Simulation summary

[B2GP-PLYP-D3(BJ)//ωB97X-D3(BJ)] gas-phase dissociative ionization e⁻ + GaMe2(CH2Ph) → GaMe2 + CH2Ph⁺ + 2 e⁻ (remark: not checked against measurements): thermochemical onset at 0 K = 9.90 eV
[ωB97M-V//ωB97X-D3(BJ)] gas-phase dissociative ionization e⁻ + MoCl4(OMe) → MoCl4 + OCH3⁺ (rearranged) + 2 e⁻ (remark: not checked against measurements): thermochemical onset at 0 K = 9.29 eV
[r²SCAN-D4//ωB97X-D3(BJ)] gas-phase DEA channel CH2ClCH2Cl + e⁻ → CH2ClCHCl⁻ (as loosely bound fragments) + H, parent molecule: 1,2-dichloroethane (remark: not checked against measurements): thermochemical onset at 0 K = 0.98 eV
[B2GP-PLYP-D3(BJ)//ωB97X-D3(BJ)] gas-phase dissociative ionization e⁻ + ZrH(NHMe)3 → Zr(NHMe)3⁺ + H + 2 e⁻ (remark: not checked against measurements): thermochemical onset at 0 K = 8.44 eV
[PBE0-D3(BJ)//ωB97X-D3(BJ)] SnF2 + Br⁺ + 2e⁻ channel in the electron ionization of gas-phase SnF2Br (remark: not checked against measurements): thermochemical onset at 0 K = 12.94 eV
[PBE0-D3(BJ)//ωB97X-D3(BJ)] electron-induced dipolar dissociation of gaseous Si(O)H into O⁻ and SiH⁺ (remark: not checked against measurements): thermochemical onset at 0 K = 12.61 eV
[B2GP-PLYP-D3(BJ)//ωB97X-D3(BJ)] the gas-phase dissociative electron attachment e⁻ + GaMe(OiPr) → Ga(OiPr) + CH3⁻ (remark: not checked against measurements): thermochemical onset at 0 K = 0.89 eV
[r²SCAN-D4//ωB97X-D3(BJ)] dissociative electron attachment to gas-phase RhF2(NH2) producing RhF2⁻ and NH2 (remark: not checked against measurements; a ground state's spin is unsure): thermochemical onset at 0 K = -0.36 eV